Computed values

compound & space group & case & method & remark & result \\
\hline
AgLi$_{2}$Sn$_{2}$ & No. 141 & negative charge carriers (e⁻) & r2SCAN + SOC & The undoped crystal's own electrons and holes change the coefficient by 10 μV/K or more up to 10²¹ per cm³ at 300 K, up to 10²¹ at 600 K and up to 10²¹ at 900 K, and the second set's often at heavier doping and lower temperature too. Those values, of which some even have their sign reversed, hang on the overlap, and on giving electrons and holes the same relaxation time. r2SCAN can close a real gap & thermopower S with 1e+18 carriers/cm³ at 900 K 14 μV K⁻¹; thermopower S with 1e+19 carriers/cm³ at 900 K 14 μV K⁻¹; thermopower S with 1e+20 carriers/cm³ at 900 K 14 μV K⁻¹; thermopower S with 1e+21 carriers/cm³ at 900 K 15 μV K⁻¹ \\
Mo$_{3}$RbSe$_{3}$ & No. 176 & p-type carriers & r2SCAN + SOC & The undoped crystal's own electrons and holes change the coefficient by 10 μV/K or more up to 10²⁰ per cm³ at 300 K, up to 10²⁰ at 600 K and up to 10²⁰ at 900 K, and the second set's often at heavier doping and lower temperature too. Those values, of which some even have their sign reversed, hang on the gap, and on giving electrons and holes the same relaxation time. r2SCAN can close a real gap. HSE06 gives these bands no gap & thermopower S with 1e+18 carriers/cm³ at 900 K -7 μV K⁻¹; thermopower S with 1e+19 carriers/cm³ at 900 K -7 μV K⁻¹; thermopower S with 1e+20 carriers/cm³ at 900 K -9 μV K⁻¹ \\